Compound	Symmetry	Case	Functional	Result
V3WZr2	R-3m	-	GGA-PBEsol	resistivity times mean free path, ρλ (in the basal plane) 9.449 10⁻¹⁶ Ω m²; resistivity times mean free path, ρλ (along c) 7.434 10⁻¹⁶ Ω m²; Poisson's ratio (Hill average) 0.398; longitudinal speed of sound in a polycrystal 5.031 km/s; transverse speed of sound in a polycrystal 2.068 km/s; elastic Debye temperature 273.7 K
MoNV	P3m1	on the lattice of TiVN	GGA-PBEsol	resistivity times mean free path, ρλ (in the basal plane) 6.227 10⁻¹⁶ Ω m²; resistivity times mean free path, ρλ (along c) 5.169 10⁻¹⁶ Ω m²
NiSiZr	P4/nmm	-	GGA-PBEsol	resistivity times mean free path, ρλ (in the basal plane) 13.36 10⁻¹⁶ Ω m²; resistivity times mean free path, ρλ (along c) 34.78 10⁻¹⁶ Ω m²; Poisson's ratio (Hill average) 0.263; longitudinal speed of sound in a polycrystal 6.672 km/s; transverse speed of sound in a polycrystal 3.782 km/s; elastic Debye temperature 509.7 K
CuPdPtTa	I-4m2	-	r²SCAN	resistivity times mean free path, ρλ (in the basal plane) 8.161 10⁻¹⁶ Ω m²; resistivity times mean free path, ρλ (along c) 26.55 10⁻¹⁶ Ω m²
Ti2Ga	I4/mmm	-	r²SCAN	resistivity times mean free path, ρλ (in the basal plane) 10.79 10⁻¹⁶ Ω m²; resistivity times mean free path, ρλ (along c) 72.16 10⁻¹⁶ Ω m²
NbRu3	I4/mmm	on the lattice of NbAl3	r²SCAN	resistivity times mean free path, ρλ (in the basal plane) 6.385 10⁻¹⁶ Ω m²; resistivity times mean free path, ρλ (along c) 4.579 10⁻¹⁶ Ω m²
Au3Ta	P-6m2	-	r²SCAN	resistivity times mean free path, ρλ (in the basal plane) 10.41 10⁻¹⁶ Ω m²; resistivity times mean free path, ρλ (along c) 14.21 10⁻¹⁶ Ω m²; energy relative to the P4/mmm structure 61.15 meV/atom
Al3Au2Y	P6/mmm	-	GGA-PBEsol	resistivity times mean free path, ρλ (in the basal plane) 13.91 10⁻¹⁶ Ω m²; resistivity times mean free path, ρλ (along c) 18.12 10⁻¹⁶ Ω m²; Poisson's ratio (Hill average) 0.290; longitudinal speed of sound in a polycrystal 4.700 km/s; transverse speed of sound in a polycrystal 2.554 km/s; elastic Debye temperature 321.9 K
Cu3Si	I4/mmm	-	r²SCAN	resistivity times mean free path, ρλ (in the basal plane) 8.838 10⁻¹⁶ Ω m²; resistivity times mean free path, ρλ (along c) 10.10 10⁻¹⁶ Ω m²
AgCuZr	I4mm	-	r²SCAN	resistivity times mean free path, ρλ (in the basal plane) 18.12 10⁻¹⁶ Ω m²; resistivity times mean free path, ρλ (along c) 65.12 10⁻¹⁶ Ω m²
Au2PtSc3	P4/mmm	-	GGA-PBEsol	resistivity times mean free path, ρλ (in the basal plane) 8.370 10⁻¹⁶ Ω m²; resistivity times mean free path, ρλ (along c) 14.29 10⁻¹⁶ Ω m²; Poisson's ratio (Hill average) 0.370; longitudinal speed of sound in a polycrystal 4.015 km/s; transverse speed of sound in a polycrystal 1.821 km/s; elastic Debye temperature 231.8 K
GaWCN	P3m1	on the lattice of AlWCN	r²SCAN	resistivity times mean free path, ρλ (in the basal plane) 20.89 10⁻¹⁶ Ω m²; resistivity times mean free path, ρλ (along c) 23.43 10⁻¹⁶ Ω m²
Cu2MgMo	P4/mmm	-	r²SCAN	resistivity times mean free path, ρλ (in the basal plane) 8.133 10⁻¹⁶ Ω m²; resistivity times mean free path, ρλ (along c) 20.61 10⁻¹⁶ Ω m²
AgAs	P-3m1	-	r²SCAN	resistivity times mean free path, ρλ (in the basal plane) 15.32 10⁻¹⁶ Ω m²; resistivity times mean free path, ρλ (along c) 13.77 10⁻¹⁶ Ω m²
In2Pd3Zn	P4/mmm	-	GGA-PBEsol	resistivity times mean free path, ρλ (in the basal plane) 8.909 10⁻¹⁶ Ω m²; resistivity times mean free path, ρλ (along c) 12.05 10⁻¹⁶ Ω m²; Poisson's ratio (Hill average) 0.386
CaCdYZn	P4mm	on the lattice of CaMgYZn	r²SCAN	resistivity times mean free path, ρλ (in the basal plane) 16.13 10⁻¹⁶ Ω m²; resistivity times mean free path, ρλ (along c) 19.07 10⁻¹⁶ Ω m²